Simulation summary

r2SCAN+D3(BJ) run on YCuBi₂ (100) [P4/nmm, No. 129], film thickness 9.0 Å finished: density of states within about 0.2 eV of the Fermi energy = 0.441 states/eV per atom
AM05 run on VMoP₂ (101̄0) [P3̄m1, No. 164], film thickness 8.1 Å finished: density of states within about 0.2 eV of the Fermi energy = 0.737 states/eV per atom
r2SCAN meta-GGA run on Hf2Pd3In [P-3m1], (10-10) surface, 8.0 Å film finished: density of states within about 0.2 eV of the Fermi energy = 0.690 states/eV per atom
HSE06 hybrid DFT run on BaSr2Zn4 [Immm], (100) surface, 11.0 Å film finished: density of states within about 0.2 eV of the Fermi energy = 0.798 states/eV per atom